Computed values

According to r²SCAN+rVV10, cubic Eu₂HgTl in Fm-3m has an incompressibility of 43 GPa.

At the r²SCAN+rVV10 level, tetragonal NaLa₁₆Cu₁₅Sb₃₂ in I-42m shows an incompressibility of 72 GPa.

At the r²SCAN+rVV10 level, tetragonal ZnIn₂SiAs₄ in I-42m shows an incompressibility of 68 GPa.

At the r2SCAN meta-GGA level, tetragonal Bi₂ZnO₄ in P4/ncc shows an incompressibility of 52 GPa.

According to r²SCAN+rVV10, monoclinic Rb₃(SeH)Se in P2₁/c has an incompressibility of 12 GPa.

According to DFT-LDA, triclinic Sc₁₅In₁₆VS₄₈ in P1 has an incompressibility of 41 GPa.

At the r2SCAN meta-GGA level, monoclinic ordered CaZr₀.₅Ti₀.₅O₃ in P2₁/m shows an incompressibility of 174 GPa.

According to r²SCAN+rVV10, tetragonal Cs₅Hg₁₉ in I4/m has an incompressibility of 22 GPa.

According to r2SCAN meta-GGA, Ti5CN4 in R-3m has an incompressibility of 290 GPa.

At the r²SCAN+U level, rhombohedral LuZnFeO₄ in R3m shows an incompressibility of 170 GPa.

According to r²SCAN+rVV10, rhombohedral RbPt₂Te₃ in R-3m has an incompressibility of 29 GPa.

According to r2SCAN meta-GGA, tetragonal La₂RhAl₄Si₂ in I4/mmm has an incompressibility of 86 GPa.